{"compound": "beta-gallium(III) oxide", "system": "pair made of a vacancy on the oxygen sublattice and a vacancy on the oxygen sublattice, charge +1, spin 1/2, on the O site with 3 Ga at a mean 1.91 Å and the O site with 3 Ga at a mean 1.87 Å, about C1 symmetry, nucleus: O with 3 Ga at 1.85 to 1.95 Å, 1.9 Å from the atom with the most spin", "method": "HSE06", "remark": "this charge is never the stable one", "isotropic ¹⁷O hyperfine coupling a [MHz]": -22.8, "axial ¹⁷O hyperfine coupling b (A∥ = a + 2b) [MHz]": -6.11, "quadrupole coupling eQVzz/h of ¹⁷O [MHz]": 6.88, "field-gradient asymmetry η": 0.12, "net spin on the atom (in its Voronoi cell) [electrons]": 0.038, "net s spin on the atom (in its PAW sphere) [electrons]": 0.003}
{"compound": "monoclinic zirconium dioxide", "system": "pair made of chlorine substituting for oxygen and nitrogen substituting for oxygen, charge -1, spin 1/2, on the O site with 4 Zr at a mean 2.21 Å and the O site with 3 Zr at a mean 2.09 Å, about C1 symmetry, nucleus: O with 4 Zr at 2.10 to 2.31 Å, 2.1 Å from the atom with the most spin", "method": "r²SCAN on HSE06 geometries", "remark": "in a test radical the isotropic part was over 25% off the all-electron value", "isotropic ¹⁷O hyperfine coupling a [MHz]": -2.87, "axial ¹⁷O hyperfine coupling b (A∥ = a + 2b) [MHz]": -6.25}
{"compound": "ordered Hf0.5Zr0.5O2", "space_group": "Pc, #7", "system": "pair made of aluminum substituting for zirconium and tantalum substituting for hafnium, polar orthorhombic phase, Hf and Zr in alternate (001) planes, charge -1, spin 1/2, about C1 symmetry, nucleus: O with 2 Zr at 2.03 to 2.17 Å and 1 Hf at 2.11 Å, 3.58 Å from the atom with the most spin", "method": "HSE06", "isotropic ¹⁷O hyperfine coupling a [MHz]": -5.78, "axial ¹⁷O hyperfine coupling b (A∥ = a + 2b) [MHz]": -0.97, "quadrupole coupling eQVzz/h of ¹⁷O [MHz]": 1.52, "field-gradient asymmetry η": 0.57, "net spin on the atom (in its Voronoi cell) [electrons]": 0.011, "net s spin on the atom (in its PAW sphere) [electrons]": 0.001}
{"compound": "α-aluminum oxide", "space_group": "R-3c, #167", "system": "pair made of germanium substituting for aluminum and nitrogen substituting for oxygen, charge -1, spin 1/2, about C1 symmetry, nucleus: O with 3 Al at 1.79 to 1.91 Å, 2.39 Å from the atom with the most spin", "method": "PBEsol on HSE06 geometries", "remark": "this charge is never the stable one", "isotropic ¹⁷O hyperfine coupling a [MHz]": -72.8, "axial ¹⁷O hyperfine coupling b (A∥ = a + 2b) [MHz]": -13.7, "quadrupole coupling eQVzz/h of ¹⁷O [MHz]": 2.37, "net spin on the atom (in its Voronoi cell) [electrons]": 0.096}
{"compound": "baddeleyite-type hafnia", "system": "pair made of niobium substituting for hafnium and scandium substituting for hafnium, charge +1, spin 1/2, about C1 symmetry, nucleus: O with 3 Hf at 2.03 to 2.16 Å, 2.83 Å from the atom with the most spin", "method": "HSE06", "isotropic ¹⁷O hyperfine coupling a [MHz]": -6.11, "axial ¹⁷O hyperfine coupling b (A∥ = a + 2b) [MHz]": -6.84, "quadrupole coupling eQVzz/h of ¹⁷O [MHz]": -1.07, "field-gradient asymmetry η": 0.59, "net spin on the atom (in its Voronoi cell) [electrons]": 0.038, "net s spin on the atom (in its PAW sphere) [electrons]": 0.001}
{"compound": "quartz-type germania", "system": "pair made of yttrium substituting for germanium and a hydrogen interstitial defect, charge +1, spin 1/2, about C1 symmetry, nucleus: O with 1 Ge at 1.79 Å and 1 Y at 3.03 Å, with the most spin", "method": "HSE06", "remark": "a lower, rearranged state exists", "isotropic ¹⁷O hyperfine coupling a [MHz]": -37.7, "axial ¹⁷O hyperfine coupling b (A∥ = a + 2b) [MHz]": -138, "quadrupole coupling eQVzz/h of ¹⁷O [MHz]": -14.5, "field-gradient asymmetry η": 0.83, "net spin on the atom (in its Voronoi cell) [electrons]": 0.956, "net s spin on the atom (in its PAW sphere) [electrons]": 0.012}
{"compound": "anatase TiO2", "space_group": "I41/amd", "system": "Cr on Ti's site, charge +2, spin 1, about Cs symmetry, nucleus: O with 1 Cr at 1.78 Å and 2 Ti at 2.02 Å, 1.78 Å from the atom with the most spin", "method": "DD-PBE0 on HSE06 geometries", "remark": "a lower, rearranged state exists; the ground state is unsure", "isotropic ¹⁷O hyperfine coupling a [MHz]": 1.92, "axial ¹⁷O hyperfine coupling b (A∥ = a + 2b) [MHz]": -3.74, "quadrupole coupling eQVzz/h of ¹⁷O [MHz]": -2.07, "net spin on the atom (in its Voronoi cell) [electrons]": -0.024}
{"compound": "α-quartz silicon dioxide", "space_group": "P3221, #154", "system": "pair made of hafnium substituting for silicon and tin substituting for silicon, charge -1, spin 1/2, about C1 symmetry, nucleus: O with 2 Si at 1.61 to 1.62 Å, 3.14 Å from the atom with the most spin", "method": "r²SCAN on HSE06 geometries", "remark": "a lower, rearranged state exists; in a test radical the isotropic part was over 25% off the all-electron value", "isotropic ¹⁷O hyperfine coupling a [MHz]": -45.3, "axial ¹⁷O hyperfine coupling b (A∥ = a + 2b) [MHz]": -4.50}
{"compound": "ZrSiO4", "space_group": "I41/amd", "system": "P on Si's site next to Y on Zr's site, charge +1, spin 1/2, about Cs symmetry, nucleus: O with 1 Si at 1.63 Å and 2 Zr at 2.15 to 2.27 Å, 2.72 Å from the atom with the most spin, mean of 2 alike", "method": "HSE06", "isotropic ¹⁷O hyperfine coupling a [MHz]": -4.55, "axial ¹⁷O hyperfine coupling b (A∥ = a + 2b) [MHz]": -6.57, "quadrupole coupling eQVzz/h of ¹⁷O [MHz]": -2.51, "field-gradient asymmetry η": 0.72, "net spin on the atom (in its Voronoi cell) [electrons]": 0.036, "net s spin on the atom (in its PAW sphere) [electrons]": 0.001}
{"compound": "rutile stannic oxide", "system": "molybdenum substituting for tin, charge +1, spin 1/2, about D2h symmetry, nucleus: O with 3 Sn at 2.06 to 2.07 Å, 4.97 Å from the atom with the most spin, mean of 4 alike", "method": "r²SCAN on HSE06 geometries", "remark": "in a test radical the isotropic part was over 25% off the all-electron value", "isotropic ¹⁷O hyperfine coupling a [MHz]": -1.34, "axial ¹⁷O hyperfine coupling b (A∥ = a + 2b) [MHz]": -0.31}